DFT results

When La2Br4ICl [Amm2] (+3.6% shear strain between [010] and [100]) is calculated with r²SCAN, the lowest optical phonon at the zone centre (negative if imaginary) is 49.35 cm⁻¹, the mean electronic relative permittivity is 3.943 and the long-wavelength refractive index (mean over directions) is 1.986.

We ran GGA-PBEsol on ordered Mg0.2Cd0.8S0.6Te0.4 [#119] and found that its lowest optical phonon at the zone centre (negative if imaginary) is 30.51 cm⁻¹.

When CdCaCs2P2 [#115] is calculated with N12, the lowest optical phonon at the zone centre (negative if imaginary) is 52.32 cm⁻¹.

We ran r²SCAN on ZnPbRb2F6 [#225] and found that its lowest optical phonon at the zone centre (negative if imaginary) is -50.20 cm⁻¹, its mean electronic relative permittivity is 2.533, its long-wavelength refractive index (mean over directions) is 1.592 and its birefringence (extraordinary less ordinary index) is 0.000.

When LuIrCoIn [F-43m] is calculated with optB86b-vdW, the lowest optical phonon at the zone centre (negative if imaginary) is 144.8 cm⁻¹.

When ordered Sn0.125Si0.875 [#115] (+2.4% biaxial strain in the (001) plane) is calculated with GGA-PBEsol, the lowest optical phonon at the zone centre (negative if imaginary) is 74.69 cm⁻¹, the mean lattice thermal conductivity at 300 K is 36.20 W/(m K), the lattice thermal conductivity across the c axis at 300 K is 44.15 W/(m K), the lattice thermal conductivity along the c axis at 300 K is 20.30 W/(m K) and the mean lattice thermal conductivity at 300 K with a single isotope of each element is 38.86 W/(m K).

We ran GGA-PBEsol on Cu3AgIr [#8] (remark: doubtful: it relaxed to a cell whose proportions differ from the given one's by over 8%) and found that its lowest optical phonon at the zone centre (negative if imaginary) is 51.37 cm⁻¹.

We ran SevenNet-0 (machine-learned potential) on BiSc2O2 [#139] and found that its lowest optical phonon at the zone centre (negative if imaginary) is 47.48 cm⁻¹.

When ordered In0.5Al0.25Ga0.25S [#121] is calculated with GGA-PBEsol, the lowest optical phonon at the zone centre (negative if imaginary) is 45.02 cm⁻¹.

When Sr2SeH2 [#139] is calculated with r²SCAN, the lowest optical phonon at the zone centre (negative if imaginary) is 98.97 cm⁻¹, the mean electronic relative permittivity is 4.556, the long-wavelength refractive index (mean over directions) is 2.134 and the birefringence (extraordinary less ordinary index) is 0.002.

We ran MACE-MPA-0 (machine-learned potential) on Al2Ag2La [#139] and found that its lowest optical phonon at the zone centre (negative if imaginary) is 64.91 cm⁻¹.

We ran r²SCAN on Ir2CuZn3 [Cmmm] (on the lattice of Ir2AuZn3) and found that its lowest optical phonon at the zone centre (negative if imaginary) is 46.50 cm⁻¹.

When CuCs5O2Te [#123] is calculated with GGA-PBEsol, the lowest optical phonon at the zone centre (negative if imaginary) is 32.49 cm⁻¹.

We ran HSE06 on Sn2SiGe3 [#156] and found that its lowest optical phonon at the zone centre (negative if imaginary) is 45.63 cm⁻¹.

We ran rev-vdW-DF2 on Sn2Rh2Sr [#139] and found that its lowest optical phonon at the zone centre (negative if imaginary) is 71.26 cm⁻¹.

When ordered Cd0.75Hg0.25S0.75Te0.25 [#25] is calculated with PET-MAD-S 1.6 (machine-learned potential), the lowest optical phonon at the zone centre (negative if imaginary) is 24.92 cm⁻¹.